Task: estimate the r2SCAN-D4//ωB97X-D3(BJ) result for gas-phase BrF homolysis to Br and F (remark: not checked against measurements).
Answer: bond dissociation energy at 0 K 2.54 eV

Q: What does PBE0-D3(BJ)//ωB97X-D3(BJ) give for the gas-phase dissociation Si(GeH3)(OMe)3 → Si(OMe)3 + GeH3 (remark: not checked against measurements)?
A: The bond dissociation energy at 0 K is 3.22 eV.

Q: What does PBE0-D3(BJ)//ωB97X-D3(BJ) give for the removal of one fluorine atom from an isolated CFI2 molecule to leave CI2 (remark: not checked against measurements)?
A: The bond dissociation energy at 0 K is 4.43 eV.

Q: What does PBE0-D3(BJ)//ωB97X-D3(BJ) give for the gas-phase dissociation MoCpF → MoCp + F (remark: not checked against measurements)?
A: The bond dissociation energy at 0 K is 6.38 eV.